Calculated properties

Crystal; Case; Functional; Remark; Core-level Si 2p binding-energy shift (relative to the mean line inside the Si without the defect) [eV]
SiO2 on Si(111); "Si atom (bonded to 4 Si at 2.33 to 2.37 Å; 3.3 Å from the defect's centre; 7.0 Å into the Si from the interface) at interstitial H (charge +1; 9.0 Å into the Si from the interface) in a stack"; r2SCAN ΔSCF on HSE06 geometries; "atoms' shifts narrowly missed their lab check; one small model of the interface; the frozen core made Si's shifts 12% too large in test molecules"; 0.47